Calculated properties

Q: What does r²SCAN give for zirconium at the silicon position (ZrSi) in orthorhombic Si2CN4 (space group Aea2) (remark: this charge state isn't settled)?
A: The nearest-neighbour Zr–N distance, charge state +1 is 2.00 Å and the Zr dopant offset from the lattice site at q = +1 is 0.31 Å.